When CsNa2As (Fm-3m) is calculated with RPA@r2SCAN, the formation energy is -0.44 eV per atom.
When ordered WGe<sub>0.5</sub>Si<sub>1.5</sub> (Cm) is calculated with DFT-r2SCAN, the formation energy is -0.18 eV per atom.